Crystal  Functional  Remark  Em(Al_Mo–V_Mo) along [310] [eV]  Em(Al_Mo–V_Mo) along [-130] [eV]  Diffusion barrier of the Al interstitial or interstitialcy along [310] [eV]  Diffusion barrier of the Al interstitial or interstitialcy along [-130] [eV]
Al diffusion along the Σ5 (001) twist grain boundary in bcc Mo  RPBE  the same calculation in r2SCAN missed its lab check  1.12  1.12  1.48  1.48